DFT results

PuIBrCl (space group #44) by r2SCAN+rVV10 -> field gradient Vzz (I) -18.3 ×10²¹ V/m², field gradient's asymmetry (I) 0.05, quadrupole coupling size (I) 304 MHz, highest NQR line (I) 91.2 MHz, field gradient Vzz (Br) -11.2 ×10²¹ V/m², field gradient's asymmetry (Br) 0.43
AgCd2(BO3)2 (space group #2) by r²SCAN -> volume 12 Å³/atom
RbK2YV2O8 (space group #164) by r²SCAN -> gap slope with pressure 7.1 meV/GPa, theoretical gap slope with log volume -0.35 eV, theoretical least direct gap slope with log volume -0.36 eV, hydrostatic bulk modulus 49.7 GPa
Ni6Rh2Pt (space group C2/m) by r²SCAN -> field gradient Vzz (Rh) 2.00 ×10²¹ V/m², field gradient's asymmetry (Rh) 0.05
Mg3Pt3Al (space group #65) by r²SCAN -> states at the Fermi level per eV per atom of its element (Pt 5d) 0.20, states at the Fermi level per eV per atom of its element (Al 3p) 0.51
Y2IrIn (space group #123) by r²SCAN -> states at Fermi level with spin-orbit coupling 0.49 per eV per atom
VFe3Si2 (space group #164) by r²SCAN -> field gradient Vzz (V) 0.11 ×10²¹ V/m², field gradient's asymmetry (V) 0.01, quadrupole coupling size (V) 0.141 MHz, highest NQR line (V) 0.030 MHz
Ca6ZnGa (space group #139) by r²SCAN -> interband ε2 (0.5 eV) 89, interband ε2 (0.75 eV) 38, interband ε2 (1 eV) 27, interband ε2 (1.25 eV) 20, interband ε2 (1.5 eV) 13, interband ε2 (2 eV) 5.1
TaNb5Ru4 (space group C2/m) by r²SCAN -> mean interband ε2 from 800 to 2500 nm 49
Cs3RuF6 (space group #12) by HSE -> theoretical band gap 2.8 eV
CuGeP2 (space group #122) by r²SCAN -> permittivity at 633 nm (ε1) 0.48, permittivity at 633 nm (ε2) 2.7
Y2NiAu (space group #38) by r²SCAN -> states at Fermi level with spin-orbit coupling 0.59 per eV per atom
Ca5PdAg2 (space group #55) by r²SCAN -> mean Bader charge (Ca) 1.28 e, mean Bader charge (Pd) -2.45 e, mean Bader charge (Ag) -1.96 e
HfNi3 (space group #194) by r²SCAN -> nearest neighbours (Ni–Ni) 2.45 Å, nearest neighbours (Hf–Ni) 2.62 Å
Sr2GeTe4 (space group #11) by r2SCAN+rVV10 -> theoretical least direct gap with spin-orbit coupling 0.56 eV
Sc2VRu5Si2 (space group #127) by r²SCAN -> permittivity at 633 nm (ε1) 13, permittivity at 633 nm (ε2) 30